| formula | space group | system | method | mean separation of the defect's hydrogen atom from 2 neighbouring tungsten atoms [Å] | total magnetic moment (spin contribution) [Bohr magnetons] |
|---|---|---|---|---|---|
| 2H-WS2 | P63/mmc | Cl on S's site next to interstitial H, 2H polytype, at the measured lattice, charge -1, Cs symmetry | r²SCAN | 1.806 | 1 |